At the PBE level, CdPbSeTe (space group P3m1, trigonal) shows a mean electron mass of 0.17 electron masses.
At the vdW-DF-C09 level, BInN2 (space group P-6m2, hexagonal) (remark: doubtful: it relaxed to a cell whose proportions differ from the given one's by over 8%) shows a volume of 11.4 Å³ per atom.
According to PBEsol, LuTe (space group P-6m2, hexagonal) has a density of states within about 0.2 eV of the Fermi level of 0.967 states/eV per atom, a mean Fermi velocity of 3.864 10⁵ m/s and an energy relative to the rocksalt structure of -43.33 meV/atom.
At the PBE level, Ru2FeSi (space group Fm-3m) shows a mean Fermi velocity of 3.276 10⁵ m/s and a largest spin moment on one atom of 2.932 μB. In experiments on it, the ordered moment is 3.7 μB (Heusler, L21/B2, for Fe, 4.2 K).
According to LDA, WC-type NV has a density of states at the Fermi level of 0.142 states/eV per atom.
According to PET-OMat-S (machine-learned potential), anatase O2Ti (space group I41/amd, tetragonal) ((001) biaxial strain, ε = -1%) has a lowest optical phonon at the zone centre (negative if imaginary) of 121.2 cm⁻¹.
According to rSCAN, PdAu5Sn2 (space group Pmm2) (remark: doubtful: it includes the strain energy of another functional's geometry) has an energy of formation of -0.10 eV per atom.
According to PBE0@PBE, Cs2SiF6 (space group Fm-3m) has a calculated band gap of 10.15 eV.
According to r2SCAN+rVV10, Se2S (space group C2) has a calculated band gap of 1.46 eV.
According to r²SCAN, Cu5IrMoW (space group Amm2, orthorhombic) has a volume of 13.1 Å³ per atom.
At the PBE level, InN2Y (space group R-3m, rhombohedral) (under an applied pressure of 3 GPa) shows a volume of 13.7 Å³ per atom.
According to PET-OMat-S (machine-learned potential), ordered Ta0.5Nb0.5P (space group P-6, hexagonal) has a lowest optical phonon at the zone centre (negative if imaginary) of -44.52 cm⁻¹.